DFT results

compound & space group & system & theory & remark & result \\
\hline
monoclinic NaO3 & P21 & ε_[001] = +1%, uniaxial & DFT (PBEsol) & - & minimum optical phonon frequency ω_min at the Γ point (imaginary modes negative) 76.03 1/cm \\
orthorhombic In2B3As2Sb3 & Imm2 & - & r2SCAN meta-GGA & - & minimum optical phonon frequency ω_min at the Γ point (imaginary modes negative) 32.13 1/cm \\
rhombohedral V2Ba3O8 & R-3m & - & DFT (PBEsol) & - & minimum optical phonon frequency ω_min at the Γ point (imaginary modes negative) 29.18 1/cm; mean electronic dielectric constant ε_∞ 4.032; isotropically averaged refractive index n(λ → ∞) 2.008; birefringence Δn (n_e − n_o) 0.013 \\
trigonal Pb9Sn2Si & P3m1 & - & PET-MAD-S 1.6 (machine-learned potential) & - & minimum optical phonon frequency ω_min at the Γ point (imaginary modes negative) 12.63 1/cm \\
Pb2GeSn & R-3m & - & HSE06 hybrid DFT & - & minimum optical phonon frequency ω_min at the Γ point (imaginary modes negative) 22.93 1/cm \\
rhombohedral GaYF6 & R-3 & - & r2SCAN meta-GGA & - & minimum optical phonon frequency ω_min at the Γ point (imaginary modes negative) 94.66 1/cm; mean electronic dielectric constant ε_∞ 2.073; isotropically averaged refractive index n(λ → ∞) 1.440; birefringence Δn (n_e − n_o) 0.007 \\
orthorhombic HfS2 & Pnma & - & DFT (PBEsol) & - & minimum optical phonon frequency ω_min at the Γ point (imaginary modes negative) 52.78 1/cm \\
tetragonal Zn3S2Te & I-4m2 & - & Stillinger-Weber (force field) & - & minimum optical phonon frequency ω_min at the Γ point (imaginary modes negative) 90.07 1/cm \\
rhombohedral TiLa2Te & R-3m & - & DFT (PBEsol) & not the ground state & minimum optical phonon frequency ω_min at the Γ point (imaginary modes negative) 26.63 1/cm \\
rhombohedral Sc2SiTe & R-3m & biaxially strained by +2% in the (10-10) plane & DFT (PBEsol) & - & minimum optical phonon frequency ω_min at the Γ point (imaginary modes negative) 134.4 1/cm \\
tetragonal InRu3Si2 & P4/mmm & - & DFT (PBEsol) & - & minimum optical phonon frequency ω_min at the Γ point (imaginary modes negative) 15.43 1/cm \\
orthorhombic HgBeS2 & Pmc21 & - & r2SCAN meta-GGA & - & minimum optical phonon frequency ω_min at the Γ point (imaginary modes negative) 28.98 1/cm \\
trigonal Sc2LaS3 & P-3m1 & - & PET-OMat-S (machine-learned potential) & - & minimum optical phonon frequency ω_min at the Γ point (imaginary modes negative) 110.6 1/cm \\
cristobalite-type BAsO4 & - & biaxially strained by +2.4% in the (110) plane & r2SCAN meta-GGA & - & minimum optical phonon frequency ω_min at the Γ point (imaginary modes negative) 197.8 1/cm; orientation-averaged phonon thermal conductivity at 300 K 40.58 W/mK; lattice contribution to the thermal conductivity normal to the c axis at 300 K 41.52 W/mK; c-axis phonon thermal conductivity κ_ph at T = 300 K 38.70 W/mK; direction-averaged lattice contribution to the thermal conductivity at 300 K with every element isotopically pure 40.69 W/mK \\
trigonal HgCdBeS3 & P3m1 & - & PET-OMat-S (machine-learned potential) & - & minimum optical phonon frequency ω_min at the Γ point (imaginary modes negative) 30.47 1/cm \\
zinc-blende ZnO & - & uniaxial ε_[001] = +2.4%, ε_⊥ = 0 & DFT (PBEsol) & - & minimum optical phonon frequency ω_min at the Γ point (imaginary modes negative) 361.2 1/cm \\